First-principles data

compound  space group  case  method  remark  result
orthorhombic Mg$_{2}$In$_{5}$Bi(100) surface  #55  16.9 Å thick film  BEEF-vdW  doubtful: it includes the strain energy of another functional's geometry  surface energy 0.38 J/m2
monoclinic Co$_{3}$PtPd$_{2}$(100) surface  #12  16.4 Å thick film  r²SCAN+rVV10  -  density of states within about 0.2 eV of the Fermi level 0.889 states/eV per atom; spin polarisation near the Fermi level -70.26 %; largest spin moment on one atom 2.200 μB
Co2Ga2Ge  P-3m1  (10-10) surface, 10.2 Å film  DFT-HSE06  -  density of states within about 0.2 eV of the Fermi level 0.493 states/eV per atom
FeAuZn  P4/nmm  (001) surface, 9.5 Å film  DFT-PBEsol  -  theoretical band gap 0.00 eV
monoclinic BaAg$_{3}$Sb$_{2}$(110) surface  #12  8.8 Å thick film  DFT-PBEsol  -  surface energy 0.64 J/m2
RbK5As2  #156  (11-20) face, 5.8 Å slab  HSEsol  -  theoretical band gap 0.40 eV
hexagonal ZrTa$_{2}$(10-10) surface  #194  14.4 Å thick film  HISS  doubtful: it includes the strain energy of another functional's geometry  surface energy 2.05 J/m2
monoclinic CaPtAl$_{4}$  #11  point defect Zn$_{\mathrm{Al}}$ (4-fold site), substituted fraction x = 1/16  SCAN+rVV10  doubtful: it includes the strain energy of another functional's geometry  substitution energy 0.70 eV
monoclinic Ca$_{5}$MgS$_{6}$  #12  -  DFT-HSE06  -  theoretical widest gap near the Fermi level 3.551 eV; theoretical gap between filled and empty levels 3.551 eV
orthorhombic MgZn$_{3}$S$_{4}$  #25  point defect Li$_{\mathrm{Mg}}$, substituted fraction x = 1/4  DFT-r2SCAN  -  lattice constant a 3.833 Å; lattice constant b 7.696 Å; lattice constant c 5.450 Å; mean distance from the doped site to its 4 nearest neighbours 2.380 Å; change in volume per atom -0.997 %
trigonal CoAl$_{5}$  #164  point defect Ga$_{\mathrm{Al}}$ (site 2 of 3), substituted fraction x = 1/20  DFT (LDA)  -  density of states within about 0.4 eV of the Fermi level 0.505 states/eV per atom; spin polarisation near the Fermi level -17.57 %; net spin moment of the cell 2.339 μB; largest spin moment on one atom 0.615 μB
orthorhombic CsPbI$_{3}$(110) surface  #63  9.0 Å thick film  TPSS  -  electron affinity 2.92 eV
tetragonal PdAgSn$_{4}$  #123  point defect Ge$_{\mathrm{Sn}}$, substituted fraction x = 1/16  DFT-HSE06  -  density of states within about 0.4 eV of the Fermi level 0.409 states/eV per atom
tetragonal Be$_{3}$ZnO$_{4}$  #121  -  DFT-r2SCAN  -  volume 7.9 Å³/atom
orthorhombic WTi$_{3}$O$_{8}$(010) surface  #71  9.8 Å thick film  DFT-PBEsol  -  density of states within about 0.2 eV of the Fermi level 0.396 states/eV per atom; spin polarisation near the Fermi level 17.38 %; largest spin moment on one atom 0.510 μB
In2Ga3P4As  Cm  (010) surface, 8.0 Å film  r²SCAN+SOC  doubtful: it includes the strain energy of another functional's geometry  surface energy 0.72 J/m2